Computed values

[transition-state theory on rev-vdW-DF2//r²SCAN+rVV10] clean Ru(0001) surface, Mo(C6H6)2 adsorbed, in-plane cell area 1.01 nm² (remark: this method missed its lab check on desorption; a structure isn't fully relaxed; crowded by its periodic images; the adsorbed molecule has a nearly broken bond): Arrhenius desorption activation energy of the intact molecule at 250 °C = 3.97 eV, log10 of the rate coefficient for molecular desorption in s⁻¹ at 150 °C = -30.0, log10 of the rate coefficient for molecular desorption in s⁻¹ at 250 °C = -20.9, log10 of the rate coefficient for molecular desorption in s⁻¹ at 350 °C = -14.8, log10 of the rate coefficient for molecular desorption in s⁻¹ at 450 °C = -10.4
[transition-state theory on HSE06-D3(BJ)//r²SCAN+rVV10] OH-terminated amorphous SiO2 (4.1 OH nm⁻²), MoOF4 adsorbed on a full inhibitor layer of acetic acid (bound by AcOH + OH* → C2H3O2* + H2O; 3.4 per nm²), less one molecule per cell,, in-plane cell area 1.45 nm² (remark: not checked against measurements; one patch of a glass that a learned potential made; the slab has a lower form; with estimated vibrations): Arrhenius desorption activation energy of the intact molecule at 400 °C = 0.98 eV, log10 of the rate coefficient for molecular desorption in s⁻¹ at 250 °C = 8.4, log10 of the rate coefficient for molecular desorption in s⁻¹ at 400 °C = 10.6, log10 of the rate coefficient for molecular desorption in s⁻¹ at 550 °C = 11.9
[transition-state theory on r²SCAN+rVV10] clean W(110) surface, H2 adsorbed on a full inhibitor layer of benzaldehyde (bound by benzaldehyde → C7H5O* + ½ H2; 2.0 per nm²), in-plane cell area 1.48 nm² (remark: this method missed its lab check on layers' densities and losses): Arrhenius desorption activation energy of the intact molecule at 250 °C = 0.03 eV, log10(A_des / s⁻¹) for molecular desorption at 250 °C = 12.9, log10 of the rate coefficient for molecular desorption in s⁻¹ at 150 °C = 12.5, log10 of the rate coefficient for molecular desorption in s⁻¹ at 250 °C = 12.6, log10 of the rate coefficient for molecular desorption in s⁻¹ at 350 °C = 12.6, log10 of the rate coefficient for molecular desorption in s⁻¹ at 450 °C = 12.6
[transition-state theory on optB88-vdW//r²SCAN+rVV10] OH-terminated amorphous HfO2 (6.7 OH nm⁻²), dimethylbis(methylcyclopentadienyl)hafnium adsorbed on a full inhibitor layer of (dimethylamino)trimethylsilane (bound by SiMe3(NMe2) + H* → SiC3H9* + C2H7N; 2.5 per nm²), in-plane cell area 1.19 nm² (remark: not checked against measurements; one patch of a glass that a learned potential made; with estimated vibrations): Arrhenius desorption activation energy of the intact molecule at 250 °C = 0.90 eV, log10 of the rate coefficient for molecular desorption in s⁻¹ at 150 °C = 7.6, log10 of the rate coefficient for molecular desorption in s⁻¹ at 250 °C = 9.7, log10 of the rate coefficient for molecular desorption in s⁻¹ at 350 °C = 11.0
[transition-state theory on rev-vdW-DF2//r²SCAN+rVV10] a-Si3N4 slab terminated by NH2 (4.3 nm⁻²) and NH (4.3 nm⁻²), ethanol adsorbed, in-plane cell area 1.16 nm² (remark: not checked against measurements; one patch of a glass that a learned potential made; the slab has a lower form): Arrhenius desorption activation energy of the intact molecule at 250 °C = 0.71 eV, log10 of the rate coefficient for molecular desorption in s⁻¹ at 150 °C = 8.1, log10 of the rate coefficient for molecular desorption in s⁻¹ at 250 °C = 9.7, log10 of the rate coefficient for molecular desorption in s⁻¹ at 350 °C = 10.8, log10 of the rate coefficient for molecular desorption in s⁻¹ at 450 °C = 11.6
[transition-state theory on rev-vdW-DF2//r²SCAN+rVV10] clean Mo(110) surface, MoF6 adsorbed, in-plane cell area 1.12 nm² (remark: this method missed its lab check on desorption): Arrhenius desorption activation energy of the intact molecule at 250 °C = 2.51 eV, log10 of the rate coefficient for molecular desorption in s⁻¹ at 150 °C = -13.9, log10 of the rate coefficient for molecular desorption in s⁻¹ at 250 °C = -8.1, log10 of the rate coefficient for molecular desorption in s⁻¹ at 350 °C = -4.3, log10 of the rate coefficient for molecular desorption in s⁻¹ at 450 °C = -1.5
[transition-state theory on optB88-vdW//r²SCAN+rVV10] OH-terminated amorphous Al2O3 (7.2 OH nm⁻²), H2 adsorbed on a full inhibitor layer of iodoethane (bound by EtI + H* → C2H5* + HI; 4.5 per nm²), in-plane cell area 1.11 nm² (remark: r2SCAN+rVV10 missed its lab check on layers' densities and losses; one patch of a glass that a learned potential made; the slab has a lower form): Arrhenius desorption activation energy of the intact molecule at 250 °C = 0.07 eV, log10 of the rate coefficient for molecular desorption in s⁻¹ at 150 °C = 12.3, log10 of the rate coefficient for molecular desorption in s⁻¹ at 250 °C = 12.5, log10 of the rate coefficient for molecular desorption in s⁻¹ at 350 °C = 12.6, log10 of the rate coefficient for molecular desorption in s⁻¹ at 450 °C = 12.6
[transition-state theory on optB88-vdW//r²SCAN+rVV10] bare Cu(111), tetrakis(dimethylamido)hafnium adsorbed on a full inhibitor layer of iodoethane (bound by EtI → C2H5* + I*; 2.7 per nm²), 1.48 nm² cell (remark: not checked against measurements; with estimated vibrations): Arrhenius desorption activation energy of the intact molecule at 250 °C = 0.78 eV, log10 of the rate coefficient for molecular desorption in s⁻¹ at 150 °C = 9.8, log10 of the rate coefficient for molecular desorption in s⁻¹ at 250 °C = 11.6, log10 of the rate coefficient for molecular desorption in s⁻¹ at 350 °C = 12.8
[transition-state theory on r²SCAN+rVV10] Si(100)-(2×1), with one H on each dimer atom, carrying the product of Si-H* + RuCpEt(CO)2 → Si-RuEt(CO)2* + CpH, H2 adsorbed, in-plane cell area 1.18 nm² (remark: not checked against measurements; includes a rearrangement of the surface): Arrhenius desorption activation energy of the intact molecule at 250 °C = 0.73 eV, log10(A_des / s⁻¹) for molecular desorption at 250 °C = 15.3, log10 of the rate coefficient for molecular desorption in s⁻¹ at 150 °C = 6.6, log10 of the rate coefficient for molecular desorption in s⁻¹ at 250 °C = 8.3, log10 of the rate coefficient for molecular desorption in s⁻¹ at 350 °C = 9.4, log10 of the rate coefficient for molecular desorption in s⁻¹ at 450 °C = 10.2
[transition-state theory on rev-vdW-DF2//r²SCAN+rVV10] bare TiN(100), MoCl5 adsorbed on a full inhibitor layer of 1,3-dimethylimidazol-2-ylidene (bound by IMe → C5H7N2* + ½ H2; 3.4 per nm²), less one molecule per cell,, 1.78 nm² cell (remark: not checked against measurements; its electronic state is in doubt; with estimated vibrations): Arrhenius desorption activation energy of the intact molecule at 400 °C = 4.97 eV, log10 of the rate coefficient for molecular desorption in s⁻¹ at 250 °C = -28.6, log10 of the rate coefficient for molecular desorption in s⁻¹ at 400 °C = -18.0, log10 of the rate coefficient for molecular desorption in s⁻¹ at 550 °C = -11.2